Calculations on triclinic FeMgF6 in P-1 with r2SCAN+U (remark: the magnetic order is undecided) yield a highest magnetic moment on any atom of 3.32 μ_B, a magnetization of 0.00 T and an energy of the lowest non-ferromagnetic order relative to the ferromagnetic state of -1 meV per magnetic atom.